Simulation summary

A random solid solution of Co$_{0.25}$Mg$_{0.75}$CrO$_4$ in Cmcm was studied in r2SCAN+U, where its mean nearest neighbour distances (Co–O) equals 2.08 Å and its mean nearest neighbour distances (Mg–O) equals 2.09 Å. Within r2SCAN+U, a random solid solution of CaV$_{0.25}$Mn$_{0.75}$O$_3$ in Pnma is found to have a mean nearest neighbour distances (V–O) of 1.90 Å and a mean nearest neighbour distances (Mn–O) of 1.93 Å. Within r²SCAN, a random solid solution of BeSSe (89.2% Se) in F-43m is found to have a mean nearest neighbour distances (Be–S) of 2.14 Å and a mean nearest neighbour distances (Be–Se) of 2.23 Å. A random solid solution of (Ta$_{0.875}$Ru$_{0.125}$)$_2$O$_5$ in C2/c was studied in r²SCAN, where its mean nearest neighbour distances (Ta–O) equals 2.00 Å and its mean nearest neighbour distances (Ru–O) equals 1.96 Å.